the reaction MoOF4* → MoF4* + O* on Mo(110) precovered with 14.3 Al per nm², 1.12 nm² cell by r2SCAN+rVV10//rev-vdW-DF2 (remark: the same calculation in rev-vdW-DF2 missed its lab check on clean surfaces' barriers; the barrier may be far too high, as the path may not begin at the reactant's lowest pose; the barrier may be far too high, as the top wasn't joined to the reactant; no saddle, as the path falls straight to the products) -> energy of the proposed path's top relative to the gas-phase reactant -3.74 eV